DFT results

crystal  space group  case  theory  K_0 [GPa]
Cd₂Sb₂Sr  P3̄m1  cell parameters taken from SrCd₂As₂  MACE-MPA-0 (machine-learned potential)  78